Calculated properties

AM05 predicts that a neutral selenium vacancy defect in CdZn5S3Se3 (R3) (pure-element reservoirs, 24-atom supercell) (remark: doubtful: it includes the strain energy of another functional's geometry) has a defect formation enthalpy ΔH_f of 3.02 eV. HSE06 predicts that a neutral indium vacancy defect (site 1 of 3) in ordered In0.75Al0.25As0.5Sb0.5 (P1) (pure-element reservoirs, 32-atom supercell) (remark: doubtful: it includes the strain energy of another functional's geometry) has a defect formation enthalpy ΔH_f of 3.20 eV. rev-vdW-DF2 gives a neutral interstitial lithium atom in Mg3In2SnO8 (Cm) (pure-element reservoirs, 28-atom supercell) (remark: doubtful: it includes the strain energy of another functional's geometry) a defect formation enthalpy ΔH_f of -0.24 eV. r2SCAN gives a neutral Ga vacancy (site 3 of 4) in In4Ga4As3Sb5 (P1) (32-atom cell, from the pure elements) (remark: doubtful) a defect formation enthalpy ΔH_f of 2.48 eV. HSE06 predicts that a neutral interstitial carbon atom in Sc8Te (P-62m) (supercell of 27 atoms, under tellurium-rich conditions) (remark: doubtful: it includes the strain energy of another functional's geometry) has a defect formation enthalpy ΔH_f of -1.56 eV. r2SCAN+D3(BJ) predicts that a neutral interstitial nitrogen atom in MgTa2Pd9 (P4/mmm) (pure-element reservoirs, 24-atom supercell) has a defect formation enthalpy ΔH_f of 1.00 eV. r2SCAN+SOC gives a neutral yttrium vacancy defect (next to 4 Zn) in Y4AgZn (P4/mmm) (pure-element reservoirs, 24-atom supercell) (remark: doubtful: it includes the strain energy of another functional's geometry) a defect formation enthalpy ΔH_f of 1.98 eV. r2SCAN predicts that a neutral oxygen self-interstitial in rubidium hexatitanate (Rb2Ti6O13) (C2/m) (pure-element reservoirs, 42-atom supercell) has a defect formation enthalpy ΔH_f of 0.98 eV. TM predicts that neutral antisite yttrium on the gallium sublattice in YCu2Ga2 (I4/mmm) (pure-element reservoirs, 25-atom supercell) (remark: doubtful: it includes the strain energy of another functional's geometry) has a defect formation enthalpy ΔH_f of 1.99 eV. HSE06 gives neutral antisite zirconium on the magnesium sublattice (site 1 of 3) in Mg3ZrIr4 (P4/mmm) (pure-element reservoirs, 32-atom supercell) (remark: doubtful: it includes the strain energy of another functional's geometry) a defect formation enthalpy ΔH_f of -2.16 eV. r2SCAN+rVV10+SOC predicts that a neutral In vacancy in AuInTe2 (Pbcn) (32-atom cell, from the pure elements) (remark: doubtful: it includes the strain energy of another functional's geometry) has a defect formation enthalpy ΔH_f of 2.50 eV. r2SCAN+rVV10 gives neutral antisite gold on the bismuth sublattice in Au7Bi (Fm-3m) (supercell of 32 atoms, under gold-rich conditions) a defect formation enthalpy ΔH_f of -0.13 eV. HSE06 gives neutral antisite selenium on the silver sublattice in Y4AgSeS2 (P2/m) (pure-element reservoirs, 32-atom supercell) (remark: doubtful: it includes the strain energy of another functional's geometry) a defect formation enthalpy ΔH_f of -4.01 eV. PBEsol gives a neutral selenium self-interstitial in ordered SnS0.75SeTe0.25 (R3m) (pure-element reservoirs, 24-atom supercell) a defect formation enthalpy ΔH_f of 0.68 eV. r2SCAN gives a neutral N vacancy (site 2 of 5) in ZrTi3NbN5 (R3m) (40-atom cell, from the pure elements) a defect formation enthalpy ΔH_f of 3.01 eV. PBEsol gives a neutral platinum vacancy defect (next to 3 Ga) in Mg4Pt2GaSi (P-6m2) (pure-element reservoirs, 32-atom supercell) (remark: doubtful) a defect formation enthalpy ΔH_f of 3.86 eV. HSE06 predicts that neutral antisite bismuth on the titanium sublattice (site 2 of 2) in Ti4GeC2Bi (P-6m2) (pure-element reservoirs, 32-atom supercell) (remark: doubtful: it includes the strain energy of another functional's geometry) has a defect formation enthalpy ΔH_f of 6.00 eV. r2SCAN+D4 gives a neutral oxygen vacancy defect (site 3 of 3) in Mg5ZnO6 (P-3m1) (pure-element reservoirs, 48-atom supercell) a defect formation enthalpy ΔH_f of 5.96 eV. LDA gives a neutral aluminum vacancy defect in AlSnS2 (R-3m) (pure-element reservoirs, 28-atom supercell) (remark: doubtful: it includes the strain energy of another functional's geometry) a defect formation enthalpy ΔH_f of 3.89 eV. rVV10 gives neutral antisite technetium on the chlorine sublattice in CoTcCl6 (P-31m) (pure-element reservoirs, 24-atom supercell) (remark: doubtful: the cell isn't fully relaxed) a defect formation enthalpy ΔH_f of 3.72 eV. r2SCAN gives a neutral Li interstitial in ScIn7N8 (C2/m) (32-atom cell, from the pure elements) a defect formation enthalpy ΔH_f of 2.67 eV. r2SCAN+D3(BJ)-ATM gives a neutral Ga vacancy in Sc2InGaN4 (R3m) (32-atom cell, from the pure elements) a defect formation enthalpy ΔH_f of 5.92 eV. SevenNet-l3i5 (machine-learned potential) predicts that a neutral interstitial hydrogen atom in Ca4GeSe5 (I4) (pure-element reservoirs, 30-atom supercell) has a defect formation enthalpy ΔH_f of 0.54 eV. r2SCAN gives neutral antisite sulfur on the selenium sublattice in ordered PbS0.5Se0.25Te0.25 (C2) (pure-element reservoirs, 32-atom supercell) a defect formation enthalpy ΔH_f of 0.09 eV.